Computed values

Q: What does DFT (r2SCAN) give for CsClO<sub>2</sub> in Cmcm?
A: The E_above_hull is 358 meV atom⁻¹, the energy of cohesion is 2.70 eV per atom and the density is 3.60 g/cc.

Task: estimate the r2SCAN+rVV10 result for C24H22ClNO3 in P1.
Answer: n-type DOS effective mass 15 m_e, conduction-band effective DOS at 300 K 1.5e+21 cm⁻³, CB1–CB2 separation 0.91 eV, hole effective mass m<sub>p</sub>* 34 m_e, hole DOS effective mass 14 m_e and valence band effective density of states N<sub>v</sub> at 300 K 1.4e+21 cm⁻³

Q: What does DFT (r2SCAN) give for VNi<sub>9</sub>Si<sub>2</sub> in P4/mmm?
A: The stiffness coefficient c<sub>11</sub> is 351 GPa, the stiffness coefficient c<sub>12</sub> is 181 GPa, the stiffness coefficient c<sub>13</sub> is 189 GPa, the stiffness coefficient c<sub>33</sub> is 337 GPa, the stiffness coefficient c<sub>44</sub> is 147 GPa and the stiffness coefficient c<sub>66</sub> is 145 GPa.

Task: estimate the r2SCAN+rVV10 result for C<sub>12</sub>H<sub>6</sub>N<sub>4</sub> in P-1.
Answer: stiffness coefficient c<sub>44</sub> 9.3 GPa, stiffness coefficient c<sub>55</sub> 9.9 GPa, stiffness coefficient c<sub>66</sub> 3.3 GPa, stiffness coefficient c<sub>14</sub> -1.4 GPa, stiffness coefficient c<sub>15</sub> -1.3 GPa and stiffness coefficient c<sub>16</sub> -0.7 GPa

Q: What does DFT (r2SCAN) give for Y2Ni3Si in R-3m?
A: The stiffness coefficient c<sub>11</sub> is 230 GPa, the stiffness coefficient c<sub>12</sub> is 66.5 GPa, the stiffness coefficient c<sub>13</sub> is 84.8 GPa, the stiffness coefficient c<sub>33</sub> is 213 GPa, the stiffness coefficient c<sub>44</sub> is 43.0 GPa and the stiffness coefficient c<sub>14</sub> is -4.8 GPa.

Q: What does DFT (r2SCAN) give for TaPd<sub>7</sub>Pt<sub>4</sub> in P-1?
A: The Fermi-level DOS projected onto Ta 5d orbitals (per eV per Ta atom) is 0.27, the Fermi-level DOS projected onto Pd 4d orbitals (per eV per Pd atom) is 0.80 and the Fermi-level DOS projected onto Pt 5d orbitals (per eV per Pt atom) is 1.16.

Task: estimate the r2SCAN+rVV10 result for TaNb2Te4S2 in P3m1.
Answer: magnetic moment at the Ta site 0.30 μB

Q: What does r2SCAN+U give for LiMnVF<sub>6</sub> in P4<sub>2</sub>nm?
A: The total magnetic moment per atom is 0.00 Bohr magnetons per atom.

Task: estimate the DFT (r2SCAN) result for BaSiB<sub>2</sub>Se<sub>6</sub> in P1.
Answer: mean Bader atomic volume of barium 28.1 Å³, mean Bader atomic volume of silicon 8.7 Å³, mean Bader atomic volume of boron 7.0 Å³ and mean Bader atomic volume of selenium 29.6 Å³

Q: What does DFT (r2SCAN) give for Sc<sub>4</sub>Ir<sub>2</sub>Pd in R-3m?
A: The elastic shear modulus is 50.2 GPa, the elastic modulus is 133 GPa, the Poisson coefficient is 0.33, the density is 8.44 g/cc, the bulk modulus under hydrostatic loading is 128 GPa and the universal elastic anisotropy index is 0.46.

Q: What does DFT (r2SCAN) give for TiCuGeAs in P4/nmm?
A: The cell volume per atom is 15.2 Å³/atom.

Task: estimate the r2SCAN+rVV10 result for C<sub>14</sub>H<sub>12</sub>N<sub>2</sub>O in P-1.
Answer: average C Bader charge 0.19 e, average H Bader charge 0.10 e, average O Bader charge -1.26 e and average N Bader charge -1.33 e

Q: What does DFT (r2SCAN) give for La<sub>5</sub>MgIn<sub>6</sub> in Immm?
A: The La 5d orbital occupancy per atom is 2.2, the centre of gravity of the occupied La 5d states with respect to the Fermi energy is -1.81 eV, the La 4f orbital occupancy per atom is 0.1, the centre of gravity of the occupied La 4f states with respect to the Fermi energy is -1.00 eV, the In 5s orbital occupancy per atom is 1.2 and the centre of gravity of the occupied In 5s states with respect to the Fermi energy is -5.40 eV.

Task: estimate the r2SCAN+U result for Ba<sub>2</sub>YCr<sub>3</sub>O<sub>7</sub> in Pmmm.
Answer: bulk modulus K 142 GPa

Q: What does r2SCAN+U give for TlGaNpBr<sub>6</sub> in P4<sub>2</sub>nm?
A: The abs(m<sub>spin</sub>) on Np (SOC) is 2.85 μB.

Q: What does DFT (r2SCAN) give for Y<sub>2</sub>Ni<sub>5</sub>Si<sub>4</sub> in Fmmm?
A: The L* is 68, the CIE 1976 a* coordinate is 3, the b* is -2 and the C* (CIELAB color) is 4.

Q: What does r2SCAN+rVV10 give for C<sub>16</sub>H<sub>28</sub>MnN<sub>10</sub>O<sub>10</sub> in P-1?
A: The N 2p orbital occupancy per atom is 2.9, the VBM-referenced center of mass of the occupied N 2p partial DOS is -5.72 eV, the H 1s orbital occupancy per atom is 0.5 and the VBM-referenced center of mass of the occupied H 1s partial DOS is -8.07 eV.

Q: What does r2SCAN+rVV10 give for TaWSe<sub>4</sub> in P-6m2?
A: The Fermi-level DOS projected onto Ta 5d orbitals (per eV per Ta atom) is 1.01, the Fermi-level DOS projected onto W 5d orbitals (per eV per W atom) is 0.089 and the Fermi-level DOS projected onto Se 4p orbitals (per eV per Se atom) is 0.092.

Q: What does r2SCAN+rVV10 give for Rb3AsCl6 in P21/c?
A: The average Rb Bader charge is 0.87 e, the average As Bader charge is 1.38 e and the average Cl Bader charge is -0.66 e.

Q: What does DFT (r2SCAN) give for Y<sub>2</sub>CoPt<sub>3</sub>Al<sub>4</sub> in P-4m2?
A: The distance between the nearest cobalt and aluminum atoms is 2.43 Å, the distance between the nearest platinum and aluminum atoms is 2.43 Å and the distance between the nearest yttrium and cobalt atoms is 3.19 Å.

Q: What does r2SCAN+rVV10 give for C<sub>10</sub>H<sub>6</sub>N<sub>2</sub>O<sub>4</sub> in P-1?
A: The average C Bader charge is 0.05 e, the average H Bader charge is 0.12 e, the average O Bader charge is -0.49 e and the average N Bader charge is 0.37 e.

Q: What does DFT (r2SCAN) give for Sr4Sn5Si2 in P2/m?
A: The Sn 5s orbital occupancy per atom is 1.6, the centre of gravity of the occupied Sn 5s states with respect to the Fermi energy is -7.24 eV, the Sn 5p orbital occupancy per atom is 3.1, the centre of gravity of the occupied Sn 5p states with respect to the Fermi energy is -2.42 eV, the Si 3p orbital occupancy per atom is 3.3 and the centre of gravity of the occupied Si 3p states with respect to the Fermi energy is -3.21 eV.

Q: What does r2SCAN+SOC give for La<sub>2</sub>WO<sub>6</sub> in Pmn2<sub>1</sub>?
A: The spin splitting ΔE<sub>VB</sub> is 0.00 meV, the spin splitting of the conduction band is 0.00 meV and the spin-splitting parameter α of the conduction band is 0.08 eV Å.

Task: estimate the DFT (r2SCAN) result for Ba<sub>4</sub>CmIr<sub>3</sub>O<sub>12</sub> in C2/m.
Answer: distance between the nearest iridium and oxygen atoms 1.94 Å, d<sub>NN</sub>(Cm–O) 2.24 Å and distance between the nearest barium and oxygen atoms 2.74 Å